DFT results

At the r2SCAN meta-GGA level, an O atom (bonded to 3 In and 1 Ga; 3.32 Å from the defect) at an O vacancy holding one H (charge -1; as H on metal; the missing O was bonded to 2 In and 1 Ga; nearest metals In at 1.4 Å, In at 1.9 Å, Ga at 2.2 Å, In at 3.4 Å and In at 3.4 Å) in amorphous In-Ga mixed oxide with a molar In-to-Ga ratio of 2:1 (remark: such values missed their lab check; a learned potential made the glass; metals trap two of the electrons, and in HSE06 such forms are almost never as stable as charge +1) shows a ¹⁷O C_Q of -2.93 MHz and an EFG asymmetry parameter η of 0.23. According to HSE06 on r2SCAN geometries, an O atom (bonded to 4 In; 3.53 Å from the defect) at interstitial H (charge -1; as a hydroxyl; nearest metals In at 2.9 Å, In at 2.9 Å, In at 2.9 Å, In at 3.0 Å and In at 3.0 Å) in In₂O₃ (amorphous) (remark: such values missed their lab check; a learned potential made the glass; it may ionize in a larger cell; metals trap two of the electrons, and in HSE06 such forms are almost never as stable as charge +1; includes a lasting rearrangement of the glass) has a ¹⁷O C_Q of -2.13 MHz. At the r2SCAN meta-GGA level, an O atom (bonded to 2 In and 1 Ga; 2.14 Å from the defect) at interstitial H (charge -1; as a hydroxyl; nearest metals Ga at 2.3 Å, In at 2.5 Å, In at 2.5 Å, In at 2.8 Å and Ga at 2.9 Å) in a-In–Ga–Zn–O with cation ratio In:Ga:Zn = 3:1:1 (remark: such values missed their lab check; a learned potential made the glass; it may ionize in a larger cell; metals trap two of the electrons, and in HSE06 such forms are almost never as stable as charge +1; includes a lasting rearrangement of the glass) shows a ¹⁷O C_Q of 5.04 MHz and an EFG asymmetry parameter η of 0.58. According to LAK on r2SCAN geometries, an O atom (bonded to 1 In, 1 Ga and 1 Zn; 2.98 Å from the defect) at an O vacancy holding one H (charge -1; as H on metal; the missing O was bonded to 1 In, 2 Ga and 1 Zn; nearest metals Zn at 1.8 Å, Ga at 2.2 Å, Ga at 2.4 Å, In at 2.5 Å and Ga at 2.9 Å) in InGaZnO₄ (amorphous) (remark: such values missed their lab check; a learned potential made the glass; it may ionize in a larger cell; metals trap two of the electrons, and in HSE06 such forms are almost never as stable as charge +1; includes a lasting rearrangement of the glass) has a ¹⁷O C_Q of 4.72 MHz. According to LAK on r2SCAN geometries, an O atom (bonded to 2 In, 1 Ga and 1 Zn; 2.82 Å from the defect) at interstitial H (charge +1; as a hydroxyl; nearest metals Ga at 2.4 Å, In at 2.6 Å, In at 2.9 Å, Zn at 3.0 Å and Ga at 3.1 Å) in a-In–Ga–Zn–O with cation ratio In:Ga:Zn = 2:3:1 (remark: such values missed their lab check; a learned potential made the glass; includes a lasting rearrangement of the glass) has a ¹⁷O C_Q of 1.84 MHz. At the LAK on r2SCAN geometries level, an O atom (bonded to 4 In; 3.99 Å from the defect) at interstitial H (charge -1; as H on metal; nearest metals Zn at 1.6 Å, In at 1.9 Å, In at 2.9 Å, Zn at 3.1 Å and In at 3.5 Å) in amorphous In-Zn mixed oxide with a molar In-to-Zn ratio of 5:1 (remark: such values missed their lab check; a learned potential made the glass; usually not the lowest form at this charge) shows a ¹⁷O C_Q of -1.33 MHz. According to r2SCAN with semicore states, an O atom (bonded to 2 In and 1 Ga at 1.93 to 2.07 Å) in a-In–Ga–Zn–O with cation ratio In:Ga:Zn = 2:1:1 (defect-free, melt-quenched sample 1) (remark: such values missed their lab check; a learned potential made the glass) has a ¹⁷O C_Q of 4.87 MHz. According to r2SCAN meta-GGA, an O atom (neighbours Ga at 1.82 Å (which has 4 O), In at 2.12 Å (5 O), In at 2.20 Å (6 O); 3.98 Å from the defect) at interstitial H (charge -1; as H on metal; nearest metals In at 1.8 Å, In at 2.0 Å, In at 2.8 Å, In at 3.0 Å and In at 3.4 Å) in amorphous In-Ga-Zn oxide (In:Ga:Zn = 3:1:2) (remark: such values missed their lab check; a learned potential made the glass; usually not the lowest form at this charge; includes a lasting rearrangement of the glass) has a ¹⁷O C_Q of 5.00 MHz and an EFG asymmetry parameter η of 0.20.